DFT-PBEsol gives a (001)-oriented surface of alpha-Cr (4.2 Å thick) (remark: doubtful) a density of states within about 0.2 eV of the Fermi level of 1.254 states/eV per atom, a spin polarisation near the Fermi level of 28.79 % and a largest spin moment on one atom of 2.154 μB.
DFT-PBEsol gives InMgNi2 [I4/mmm, #139] a density of states within about 0.4 eV of the Fermi level of 0.562 states/eV per atom.
WC gives a Sn-on-Al substitution (Sn_Al) (next to 6 Al and 6 Ti) in AlCNbTi [P-6m2, #187] (with 25% tin) a density of states within about 0.4 eV of the Fermi level of 0.367 states/eV per atom.
r²SCAN+D3(BJ) gives a (11-20)-oriented surface of KS2Y [R-3m, #166] (8.1 Å thick) a surface energy of 0.88 J/m².